Mn₂TeSe₂ in Immm | r2SCAN meta-GGA | d_NN(Mn–Se) 2.56 Å | d_NN(Mn–Te) 2.79 Å
NaPaP2 in R-3m | r2SCAN meta-GGA | d_NN(Pa–P) 2.76 Å | d_NN(Na–P) 3.06 Å